* the reaction Ir(acac)3* → Ir(acac)2* + acac* on Ir(111) precovered with 3.1 C2H5 per nm², 1.61 nm² cell, acac: acetylacetonate: rev-vdW-DF2 (remark: DFT didn't follow the whole path) breaking Ir-O bond distance at the TS 2.04 Å, abs(ν_imag) at the TS, rigid slab 86 1/cm, Q_ads^TS (Bader, net) -0.28 e, ZPE difference between transition state and initial state 0.00 eV